Simulation summary

With r2SCAN, we obtain for Zn2SeTe [P-4m2] (+1.5% uniaxial strain along [001]) a unit cell dimension a of 4.150 Å, a unit-cell edge length c of 5.962 Å, a calculated density of 5.456 g/cm3, a mean distance to the closest neighbouring atom of 2.526 Å, a distance from tellurium to the closest atom in its first coordination shell of 2.618 Å and a maximum first-shell bond length around tellurium of 2.618 Å.